First-principles data

1. rhombohedral Al2Co3Se6 (R3): DFT (PBEsol) mean atomic volume 21.0 Å³/atom
2. rhombohedral Br6MgV (R-3), biaxially strained by +1.5% in the (0001) plane: HSEsol (remark: doubtful: the run may have ended in a false, metastable or unconverged electronic or spin state) computed band gap 0.00 eV
3. La6BiSbSe6 (Cm): r2SCAN meta-GGA mean atomic volume 36.5 Å³/atom
4. triclinic C14H12O8S4 (P-1): r2SCAN+D3(BJ) computed band gap 0.91 eV